Simulation summary

Task: estimate the r2SCAN ΔSCF result for a metal with a share of the trapped electrons at an O vacancy (charge 0) in InGaZnO₄ in the amorphous state (remark: not checked against measurements; a learned potential made the glass; some sites may ionize in a larger cell; some sites include a lasting rearrangement of the glass).
Answer: average Ga 2p chemical shift at 38 gallium sites from the mean gallium binding energy in the defect-free film -0.40 eV, Ga 2p XPS binding-energy shift from the element's average in the defect-free film (lowest of 38 sites occupied by Ga) -1.16 eV, highest Ga 2p core-level shift among 38 Ga sites, relative to the mean Ga 2p binding energy of the defect-free film 0.34 eV, dispersion (1 s.d.) of gallium 2p core-level shifts among the 38 such sites occupied by gallium 0.33 eV, average Ga 2p chemical shift for gallium bonded to 3 O (30 sites, relative to the mean gallium binding energy in the defect-free film) -0.45 eV and average Ga 2p chemical shift for gallium bonded to 4 O (7 sites, relative to the mean gallium binding energy in the defect-free film) -0.21 eV